Zn3SSeTe (P3m1, trigonal), (11-20) facet, 6.1 Å slab by PET-OMat-S (machine-learned potential) → surface energy 0.26 J/m²
NiSi2 (Fm-3m), (110) surface, 9.6 Å film by PET-OMat-S (machine-learned potential) → surface energy 1.13 J/m²
TiWO5 (Pmn2_1, orthorhombic), (100) facet, 9.4 Å slab by MACE-MPA-0 (machine-learned potential) → surface energy 0.61 J/m²
tetragonal LaC2, (100) facet, 3.9 Å slab by DFT-PBEsol → surface energy 1.01 J/m²
CoCu3 (Fm-3m), (110) surface, 4.1 Å film by DFT-PBE → surface energy 1.46 J/m²
PdSn (Pnma, orthorhombic), (100) facet, 12.3 Å slab by PET-OMat-S (machine-learned potential) → surface energy 1.02 J/m²
MgSiN2 (R-3m, rhombohedral), (10-10) facet, 6.5 Å slab by MS2 (remark: doubtful: it includes the strain energy of another functional's geometry) → surface energy 3.54 J/m²
ordered Zr0.5Ti0.5Si2 (Pmmn, orthorhombic), (010) facet, 7.2 Å slab by DFT (r2SCAN) (remark: doubtful: it includes the strain energy of another functional's geometry) → surface energy 1.59 J/m²
ordered K0.5Li0.5NbSe2 (P-3m1, trigonal), (11-20) facet, 7.0 Å slab by PET-OMat-S (machine-learned potential) → surface energy 0.81 J/m²
MgPb (Pmma), (100) surface, 16.0 Å film by DFT-PBE → surface energy 0.35 J/m²
AgCrSeTe (R3m), (11-20) surface, 7.5 Å film by DFT-PBEsol (remark: doubtful: it includes the strain energy of another functional's geometry) → surface energy 0.56 J/m²
WMoN2 (Imm2), (100) surface, 8.5 Å film by MACE-MPA-0 (machine-learned potential) → surface energy 2.15 J/m²
Ba2LaNbO6 (C2/m), (010) surface, 9.2 Å film by PET-MAD-S 1.6 (machine-learned potential) → surface energy 1.25 J/m²
Ga5AsSb4 (Cm), (010) surface, 4.3 Å film by r2SCAN+rVV10 (remark: doubtful: it includes the strain energy of another functional's geometry) → surface energy 0.57 J/m²
TiO (P-62m), (10-10) surface, 7.3 Å film by DFT (LDA) (remark: doubtful: it includes the strain energy of another functional's geometry) → surface energy 2.38 J/m²
trirutile-type MgBi2O6, (100) facet, 7.3 Å slab by DFT (r2SCAN) → surface energy 1.14 J/m²